r2SCAN meta-GGA predicts that the (111) facet of Mo3In (Pm-3n) has a work function φ of 4.22 eV.
HSE06 hybrid DFT gives Sr2CuO2Cl (R-3m) a theoretical band-gap energy of 4.19 eV.
r2SCAN meta-GGA gives TiTa35InSi17C18 (P3m1) a theoretical density of 12.02 g cm⁻³, an E_hull (compound itself excluded from the hull) of 88 meV/atom, a cohesive energy of 7.53 eV per atom and a total DOS at the Fermi energy of 0.29 per eV per atom.
r2SCAN meta-GGA predicts that the (101) facet of TiCoP (Pnma) (no spin) has a surface energy σ of 2.44 J m⁻².
r2SCAN meta-GGA predicts that the (118) facet of V3WRe5Al (I4/mmm) has a surface energy σ of 3.50 J m⁻².
r²SCAN+rVV10 predicts that Cs2Ge2Se5 (P-43m) has a bulk modulus B of 15 GPa.
r2SCAN meta-GGA predicts that TiNi14Si (P4/mmm) has a magnetic moment of 0.42 μB per atom.
an optimally tuned hybrid (PBE-based) predicts that Mg3ZnIn8S16 (Pm) has a tuned fraction of short-range exact exchange of 30.5 % and a Wannier spread Ω of the orbital used for tuning of 1.96 Å².